First-principles data

Calculations on Ag<sub>2</sub>MgO<sub>4</sub> in I4<sub>1</sub>/a, tetragonal with DFT (r2SCAN) yield a volume per atom of 11 A^3/atom.
With r²SCAN+rVV10, we obtain for the (105) surface of LaDyO2Cl2 in P4/nmm a γ<sub>surf</sub> of 0.8 J m⁻².
Calculations on RbGa<sub>3</sub>F<sub>8</sub> in P-1, triclinic with r²SCAN+rVV10 yield a volume per atom of 17 A^3/atom.
With DFT (r2SCAN), we obtain for Mg<sub>3</sub>Ni<sub>7</sub>B<sub>2</sub>C in Cm, monoclinic (treated as non-magnetic) a mass density of 5.88 g/cm3, a cohesive energy per atom of 4.60 eV per atom and a DOS at E<sub>F</sub> of 0.443 per eV per atom.